Calculated properties

* tetragonal pentatantalum trisilicide, Fe atom occupying a Ta lattice site (Fe$_\text{Ta}$) (site 3 of 3), Fe doping level: 5%: r2SCAN+rVV10 density of states within about 0.4 eV of the Fermi energy 0.341 states/eV per atom, electron spin polarization in an energy window around E$_{F}$ -1.92 %, net spin magnetization integrated over the cell 3.431 Bohr magnetons, largest atomic spin magnetic moment 2.988 Bohr magnetons
* BaFeCoP$_{2}$(1 0 0) surface (I$\bar{4}$m2), 7.4 Å thick film: GGA-PBEsol mean nearest-neighbor separation 2.364 Å, z$_{max}$ − z$_{min}$ of the slab's atomic positions 6.048 Å, shortest interatomic distance 2.111 Å
* Ba$_{2}$LaTaO$_{6}$ (R$\bar{3}$), Sn atom occupying a La lattice site (Sn$_\text{La}$), 1 in every 4 substituted: r2SCAN+D3(BJ)-ATM (remark: doubtful) net spin magnetization integrated over the cell 0.408 Bohr magnetons, largest atomic spin magnetic moment 0.110 Bohr magnetons
* Ta$_{2}$W$_{2}$C$_{3}$Si(0 1 0) surface (C2/m), 4.6 Å thick film: HSE12s calculated electronic band gap 0.00 eV
* CdHgZnTe$_{3}$ (P3m1), neutral Te-site vacancy (V$_\text{Te}$) (site 6 of 6), supercell size: 36 atoms, reference: pure elements: GGA-PBEsol defect formation energy 2.17 eV
* RuCoNiAl(1 0 0) surface (I$\bar{4}$m2), 7.2 Å thick film: GGA-PBEsol mean nearest-neighbor separation 2.470 Å, z$_{max}$ − z$_{min}$ of the slab's atomic positions 5.489 Å, shortest interatomic distance 2.410 Å
* FeGe$_{5}$N$_{6}$O$_{3}$ (P1), dopants close together: r²SCAN net spin magnetization integrated over the cell 8 Bohr magnetons, largest atomic spin magnetic moment 3.228 Bohr magnetons, pairwise interaction energy ΔE$_{int}$ (positive = repulsive) -0.385 eV
* Mo4STe7 (P1), neutral Mo vacancy (site 2 of 4), 24-atom cell, from the pure elements: MACE-MPA-0 (machine-learned potential) (remark: doubtful: it includes the strain energy of another functional's geometry) defect formation energy 2.13 eV
* ZrTa2Al4 (I4/mmm), neutral Zr-on-Al antisite, 28-atom cell, from the pure elements: HSE (remark: doubtful: it includes the strain energy of another functional's geometry) defect formation energy 1.97 eV
* CaRuBN(1 0 0) surface (P4/nmm), 3.6 Å thick film: v2-sregTM work function Φ 3.20 eV
* EuIn$_{4}$(1 1 0) surface (C2/m), 8.8 Å thick film: HSE work function Φ 3.64 eV
* CsNa$_{2}$Bi(1 1 0) surface (Fm$\bar{3}$m), 11.5 Å thick film: r2SCAN+D3(BJ) conduction band minimum below the vacuum level 1.91 eV